Simulation summary

| Crystal | System | Functional | Remark | Result | expt. |
|---|---|---|---|---|---|
| Bi2Sb4TeSe8 | sheet | r2SCAN | - | ionization potential 5.72 eV | - |
| t-ZrO2(1 0 1) surface | film thickness 14.7 Å | rigid-ion Morse (force field) | doubtful: this method may have relaxed the cell to another structure than the given one | E_surf 1.58 J m-2 | ZrO2 (tetragonal, P42/nmc): mean surface energy 0.9 J/m² (nanostructure, surface enthalpy, nanocrystalline samples, area from XRD crystallite size, oxide melt solution calorimetry) |